Tb5YN4 in R-3m; r2SCAN meta-GGA; density: 8.35 g/cm³; ΔE vs. competing phases: 25 meV/atom; density of states at the Fermi energy: 0.20 per eV per atom
FeCrO3 in R3c; r2SCAN+U; density: 5.22 g/cm³; ΔE vs. competing phases: 8 meV/atom [measured: FeCrO3 (R-3c): density 5 g/cm³]